Computed values

We ran TASK on r²SCAN geometries on bulk GaAs (F-43m) in which 3.7% of the arsenic sites are occupied by oxygen (impurity density 8.1×10²⁰ cm⁻³) (periodic dopants in the neutral charge state, lattice vectors of the r2SCAN-relaxed undoped host, spin-orbit effects omitted) (remark: not checked against measurements) and found that its calculated mean energy of the impurity band in the gap (above the valence band edge) is 1.12 eV, its calculated bottom of the impurity band in the gap (above the valence band edge) is 0.10 eV, its calculated top of the impurity band in the gap (above the valence band edge) is 1.60 eV, its filling of the impurity band in the gap is 50 %, its share on O of the impurity band in the gap is 9 % and its share on O's neighbors of the impurity band in the gap is 38 %.
When 4H-SiC (P63mc) with a substitutional Te concentration of 1.3×10²¹/cm³ (2.78% of Si lattice sites) (neutral dopant in a periodic supercell, quasi-cubic site with 4 C neighbors, undoped r2SCAN lattice parameters, Cs site symmetry, without SOC) is calculated with HSE06 on r²SCAN geometries (remark: not checked against measurements; another form is close in energy, and other methods may prefer it), the calculated mean energy of the impurity band in the gap (above the valence band edge) is 2.08 eV, the calculated bottom of the impurity band in the gap (above the valence band edge) is 1.92 eV, the calculated top of the impurity band in the gap (above the valence band edge) is 2.21 eV, the filling of the impurity band in the gap is 100 %, the share on Te of the impurity band in the gap is 33 % and the share on Te's neighbors of the impurity band in the gap is 33 %.
When InGaZnO4 (R3m) with Sn on 25% of the Zn sites (3.1×10²¹ cm⁻³) (crystal with Ga and Zn in separate layers, periodic array of neutral dopants, at the undoped r2SCAN lattice, no spin-orbit coupling) is calculated with r2SCAN (remark: not checked against measurements), the calculated mean energy of the impurity band in the gap (above the valence band edge) is 2.66 eV, the calculated bottom of the impurity band in the gap (above the valence band edge) is 1.42 eV, the calculated top of the impurity band in the gap (above the valence band edge) is 3.02 eV, the filling of the impurity band in the gap is 100 %, the share on Sn of the impurity band in the gap is 27 % and the share on Sn's neighbors of the impurity band in the gap is 44 %.
When β-Ga2O3:B (C2/m) with [B] = 1.6×10²¹ cm⁻³ (4.17% of the Ga sites) (dopants: neutral and periodic, site neighbors: 4 O, lattice: undoped r2SCAN, site symmetry: m, SOC: off) is calculated with LAK on r²SCAN geometries (remark: not checked against measurements; another form is close in energy, and other methods may prefer it), the calculated mean energy of the impurity band in the gap (above the valence band edge) is 0.13 eV, the calculated bottom of the impurity band in the gap (above the valence band edge) is 0.05 eV, the calculated top of the impurity band in the gap (above the valence band edge) is 0.15 eV, the filling of the impurity band in the gap is 100 %, the share on B of the impurity band in the gap is 0.0 % and the share on B's neighbors of the impurity band in the gap is 57 %.
When 3C-SiC (F-43m) with Ge on 1.56% of the C sites (7.6×10²⁰ cm⁻³) (periodic array of neutral dopants, at the undoped r2SCAN lattice, no spin-orbit coupling) is calculated with r2SCAN (remark: not checked against measurements; the valence band edge is ill-defined), the calculated mean energy of the impurity band in the gap (above the valence band edge) is 0.34 eV, the calculated bottom of the impurity band in the gap (above the valence band edge) is 0.17 eV, the calculated top of the impurity band in the gap (above the valence band edge) is 0.48 eV, the filling of the impurity band in the gap is 100 %, the share on Ge of the impurity band in the gap is 23 % and the share on Ge's neighbors of the impurity band in the gap is 16 %.
We ran LAK on r²SCAN geometries on bulk SiGe (F-43m) in which 3.12% of the silicon sites are occupied by nitrogen (impurity density 7.3×10²⁰ cm⁻³) (ordered alloy, periodically repeated neutral dopants, lattice constants fixed at the undoped r2SCAN values, no SOC) (remark: not checked against measurements) and found that its calculated mean energy of the impurity band in the gap (above the valence band edge) is 0.66 eV, its calculated bottom of the impurity band in the gap (above the valence band edge) is 0.16 eV, its calculated top of the impurity band in the gap (above the valence band edge) is 0.80 eV, its filling of the impurity band in the gap is 50 %, its share on N of the impurity band in the gap is 13 % and its share on N's neighbors of the impurity band in the gap is 38 %.
We ran TASK on r²SCAN geometries on the F-43m phase of InP with O-for-P substitution at 6.25% of the P positions (doping level 1.2×10²¹ cm⁻³) (periodically repeated neutral impurity, at the pure host's r2SCAN+rVV10 lattice constants, SOC not included) (remark: not checked against measurements; its carriers are neither clearly free nor bound) and found that its calculated mean energy of the impurity band in the gap (above the valence band edge) is 1.54 eV, its calculated bottom of the impurity band in the gap (above the valence band edge) is 0.78 eV, its calculated top of the impurity band in the gap (above the valence band edge) is 1.69 eV, its filling of the impurity band in the gap is 50 %, its share on O of the impurity band in the gap is 7 % and its share on O's neighbors of the impurity band in the gap is 38 %.
We ran r2SCAN on InGaZnO4 (R3m) with [Sb_Ga] = 7.7×10²⁰ cm⁻³ (6.25% of all Ga sites) (layered Ga/Zn ordering, periodically repeated neutral impurities, r2SCAN lattice of the pure host crystal, spin-orbit coupling not included) (remark: not checked against measurements) and found that its calculated mean energy of the impurity band in the gap (above the valence band edge) is 1.57 eV, its calculated bottom of the impurity band in the gap (above the valence band edge) is 1.20 eV, its calculated top of the impurity band in the gap (above the valence band edge) is 1.65 eV, its filling of the impurity band in the gap is 100 %, its share on Sb of the impurity band in the gap is 28 % and its share on Sb's neighbors of the impurity band in the gap is 44 %.